Simulation summary

crystal & space group & case & theory & calculated energy band gap [eV] \\
\hline
HfZrO4 & P-4m2 & +1.5% biaxial strain in the (001) plane & DFT (PBEsol) & 3.95 \\